Computed values

PdICl (space group P21212) / rev-vdW-DF2 / volume: 28.7 A^3/atom